* orthorhombic FeCo₃Ge (iron cobalt germanide) [Cmcm, orthorhombic], (001) face, film thickness 7.9 Å: r2SCAN+rVV10 (remark: doubtful: it includes the strain energy of another functional's geometry) surface energy 2.33 J/m2
* orthorhombic Cs₂Ni₃Te₄ (cesium nickel telluride) [Fmmm, orthorhombic], (110) face, film thickness 11.4 Å: r2SCAN surface energy 0.57 J/m2
* InGa4NAs4 [R3m], (11-20) surface, 5.9 Å film: HISS (remark: doubtful: it includes the strain energy of another functional's geometry) surface energy 0.77 J/m2
* Co2Cu5 [Immm], (100) surface, 4.9 Å film: r2SCAN+rVV10 (remark: doubtful: it includes the strain energy of another functional's geometry) surface energy 2.27 J/m2
* rhombohedral TiTaCN(11-20) [R3m, rhombohedral], film thickness 9.2 Å: PBEsol surface energy 3.19 J/m2
* hexagonal Hf₃Pt₂NiAl₃ intermetallic [P-62m, hexagonal], (10-10) face, film thickness 18.3 Å: LDA (remark: doubtful: it includes the strain energy of another functional's geometry) surface energy 2.56 J/m2
* rhombohedral Ba₂AuO₂I(11-20) [R-3m, rhombohedral], film thickness 4.3 Å: HSE06 surface energy 0.35 J/m2
* orthorhombic SrMgH₄ (strontium magnesium hydride) [Cmc2₁, orthorhombic], (010) face, film thickness 19.9 Å: LDA (remark: doubtful: it includes the strain energy of another functional's geometry) surface energy 0.44 J/m2
* rhombohedral AgBr₃ (silver bromide) [R-3m, rhombohedral], (11-20) face, film thickness 6.3 Å: SCAN+rVV10 (remark: doubtful: it includes the strain energy of another functional's geometry) surface energy 0.20 J/m2
* monoclinic Ga₂Al₃AsSb₄(010) [Cm, monoclinic], film thickness 6.4 Å: r2SCAN+D3(BJ)-ATM surface energy 0.76 J/m2
* orthorhombic Ti₂NbSi₆ (titanium niobium silicide) [C222, orthorhombic], (001) face, film thickness 13.1 Å: MACE-MPA-0 (machine-learned potential) surface energy 1.79 J/m2
* Hg2Zn3Se3Te2 [R3m], (11-20) surface, 8.5 Å film: AM05 (remark: doubtful: it includes the strain energy of another functional's geometry) surface energy 0.21 J/m2
* tetragonal Cs₂MgBr₄ (cesium magnesium bromide) [I4/mmm, tetragonal], (100) face, film thickness 13.4 Å: PET-MAD-S 1.6 (machine-learned potential) surface energy 0.21 J/m2
* tetragonal LaNi₂GeSb(110) [P4/nmm, tetragonal], film thickness 8.6 Å: r2SCAN surface energy 1.18 J/m2
* HfZrMoIr [F-43m], (110) surface, 11.5 Å film: PBEsol surface energy 2.49 J/m2
* monoclinic Ge₄C(110) [C2/m, monoclinic], film thickness 14.4 Å: PET-OMat-S (machine-learned potential) surface energy 0.76 J/m2
* hexagonal LiBa₂AgP₂ (lithium barium silver phosphide) [P-6m2, hexagonal], (11-20) face, film thickness 6.7 Å: N12 (remark: doubtful: it includes the strain energy of another functional's geometry) surface energy 0.73 J/m2
* monoclinic InAlPSb(010) [P2₁/m, monoclinic], film thickness 9.9 Å: r2SCAN+SOC surface energy 0.37 J/m2
* WTi2SiC4 [P3m1], (11-20) surface, 6.5 Å film: r2SCAN surface energy 1.98 J/m2
* cubic PdTl₂Cl₆ (palladium thallium chloride) [Fm-3m, cubic], (110) face, film thickness 13.7 Å: r2SCAN surface energy 0.13 J/m2
* trigonal Ba₂Pt₄InSn intermetallic [P-3m1, trigonal], (10-10) face, film thickness 4.0 Å: r2SCAN+SOC surface energy 1.11 J/m2
* orthorhombic Au₆Ag₂Ge (gold silver germanide) [Cmmm, orthorhombic], (010) face, film thickness 14.1 Å: r2SCAN surface energy 0.98 J/m2
* tetragonal Zn₂SiO₄(101) [I-42m, tetragonal], film thickness 8.1 Å: rigid-ion Morse (force field) surface energy 0.94 J/m2
* tetragonal Mg₂SSe(110) [I-42d, tetragonal], film thickness 6.1 Å: PBEsol+D3(BJ) surface energy 0.81 J/m2